Within r2SCAN, ordered Ba0.5Sr0.5Au (space group P4/mmm, No. 123) is found to have a total DOS at the Fermi energy calculated with SOC of 0.68 per eV per atom.

MnIrZn4 (space group Cmcm) was studied in r2SCAN, where its total DOS at the Fermi energy calculated with SOC equals 0.24 per eV per atom and its atomisation energy per atom including spin-orbit effects equals 2.82 eV per atom.

Within r2SCAN, Sn2Ni2Gd (space group P4/nmm, No. 129) is found to have a total DOS at the Fermi energy calculated with SOC of 0.47 per eV per atom.

Within r²SCAN+rVV10, GaSnTe (space group R-3m) is found to have a total DOS at the Fermi energy calculated with SOC of 0.07 per eV per atom.

Within r2SCAN, IrCo2Fe3 (space group Cmmm, No. 65) is found to have a total DOS at the Fermi energy calculated with SOC of 0.54 per eV per atom and an atomisation energy per atom including spin-orbit effects of 5.10 eV per atom.

Within r2SCAN, MnNi2Pt (space group P4/mmm) is found to have a total DOS at the Fermi energy calculated with SOC of 0.48 per eV per atom and an atomisation energy per atom including spin-orbit effects of 4.73 eV per atom.

Within r2SCAN, Ta4GeC2P (space group P-6m2) is found to have a total DOS at the Fermi energy calculated with SOC of 0.25 per eV per atom.

AuPt4Pu (space group F-43m, No. 216) was studied in r2SCAN, where its total DOS at the Fermi energy calculated with SOC equals 0.52 per eV per atom.

Within r2SCAN, ordered Hf0.25Ti0.75Pd3 (space group P4/mmm, No. 123) is found to have a total DOS at the Fermi energy calculated with SOC of 0.30 per eV per atom.

In3Sc2TmTe6 (space group C2/m, No. 12) was studied in r²SCAN+rVV10, where its total DOS at the Fermi energy calculated with SOC equals 0.11 per eV per atom.

Within r2SCAN, Zr4Bi2Sb (space group I-42d) is found to have a total DOS at the Fermi energy calculated with SOC of 0.70 per eV per atom.

Pt6Sr2GeAs (space group C2/m, No. 12) was studied in r2SCAN, where its total DOS at the Fermi energy calculated with SOC equals 0.36 per eV per atom.

Ta4Cr (space group I4/m) was studied in r2SCAN, where its total DOS at the Fermi energy calculated with SOC equals 1.06 per eV per atom and its atomisation energy per atom including spin-orbit effects equals 6.65 eV per atom.

NpCmPo6 (space group Amm2, No. 38) was studied in r²SCAN+rVV10, where its total DOS at the Fermi energy calculated with SOC equals 0.34 per eV per atom.

Sn7Rh2Ca3 (space group Cmmm, No. 65) was studied in r2SCAN, where its total DOS at the Fermi energy calculated with SOC equals 0.47 per eV per atom.

Within r²SCAN+rVV10, Bi2SnIn2Ca (space group Pmc21, No. 26) is found to have a total DOS at the Fermi energy calculated with SOC of 0.42 per eV per atom.

Cr4W5V (space group P4/mmm, No. 123) was studied in r2SCAN, where its total DOS at the Fermi energy calculated with SOC equals 0.52 per eV per atom and its atomisation energy per atom including spin-orbit effects equals 5.56 eV per atom.

Ir5Hf2Si3 (space group Cmc21, No. 36) was studied in r2SCAN, where its total DOS at the Fermi energy calculated with SOC equals 0.33 per eV per atom and its atomisation energy per atom including spin-orbit effects equals 6.70 eV per atom.

PtPdGe2 (space group Pmc21, No. 26) was studied in r2SCAN, where its total DOS at the Fermi energy calculated with SOC equals 0.26 per eV per atom.

Within r²SCAN+rVV10, K3Ga2Sb2 (space group Immm) is found to have a total DOS at the Fermi energy calculated with SOC of 0.26 per eV per atom.

WNb11 (space group Immm, No. 71) was studied in r2SCAN, where its total DOS at the Fermi energy calculated with SOC equals 1.23 per eV per atom and its atomisation energy per atom including spin-orbit effects equals 6.46 eV per atom.

Al2PtLaGe (space group I4mm, No. 107) was studied in r2SCAN, where its total DOS at the Fermi energy calculated with SOC equals 0.26 per eV per atom.

U2CeLi6N6 (space group P-3, No. 147) was studied in r2SCAN, where its total DOS at the Fermi energy calculated with SOC equals 0.37 per eV per atom.

Within r2SCAN, Sc4SiTe2S (space group P2/m, No. 10) is found to have a total DOS at the Fermi energy calculated with SOC of 0.43 per eV per atom.